Calculated properties

CaAl3 (Fm-3m), on the lattice of CaMg3; r²SCAN; avg. NN distance r_NN: 3.227 Å; mean distance d_avg of the 8 nearest atoms from the Al site: 3.227 Å
ZnZrIrNi (F-43m), on the lattice of MgZrIrNi; r²SCAN; avg. NN distance r_NN: 2.736 Å; mean distance d_avg of the 8 nearest atoms from the Zn site: 2.736 Å
orthorhombic BaReN3 (Cmcm, #63), with the lattice vectors of BaMnN3; r²SCAN; avg. NN distance r_NN: 1.787 Å; mean distance d_avg of the 4 nearest atoms from the Re site: 1.870 Å
TaPt (Pmma), +2% uniaxial strain along [001], other dimensions held; r²SCAN; avg. NN distance r_NN: 2.788 Å; min. Ta–1NN distance: 2.788 Å; longest Ta–X distance (X = first-shell neighbor): 2.970 Å
gamma'-MoC (P63/mmc), on the lattice of MoN; r²SCAN; avg. NN distance r_NN: 2.168 Å; mean distance d_avg of the 6 nearest atoms from the C site: 2.174 Å
orthorhombic GeClBr (Pnma, #62), with the lattice vectors of GeClI; r²SCAN+rVV10; avg. NN distance r_NN: 2.436 Å; mean distance d_avg of the 2 nearest atoms from the Br site: 2.683 Å
Ga2Al2BAs5 (R3m), +1.5% biaxial strain in the (10-10) plane, other dimensions held; r²SCAN; avg. NN distance r_NN: 2.350 Å; min. As–1NN distance: 2.081 Å; longest As–X distance (X = first-shell neighbor): 2.503 Å
rhombohedral Zr3Nb3Ir2 (R32, #155), with the lattice vectors of Ti3Nb3Ir2; r²SCAN; avg. NN distance r_NN: 2.603 Å; mean distance d_avg of the 14 nearest atoms from the Zr site: 2.946 Å